DFT results

Ni2MnIrO8 in Cmmm
functional: DFT (r2SCAN)
volume: 9.5 Å³ per atom